Calculated properties

Task: estimate the r2SCAN meta-GGA result for silver on a ruthenium site at an I2-type (0001) stacking fault in Ru in No. 194 (remark: not checked against measurements; the reference site may not be converged).
Answer: segregation energy (on the site nearest the fault plane, negative if bound) -0.652 eV

Task: estimate the r2SCAN (VASP) result for H occupying an interstitial site at a (6,2) double Shockley fault lying in the (0001) plane of SiC in No. 186 (4H polytype, Zhdanov stacking sequence running towards the silicon face, in the +1 charge state) (remark: not checked against measurements; a relaxation didn't converge; uncertain by about 0.01 eV from the potential step across the fault).
Answer: segregation energy (on the lowest site in or beside the fault, negative if bound, from the side of the polar fault on which the guest's energy is lower) 0.003 eV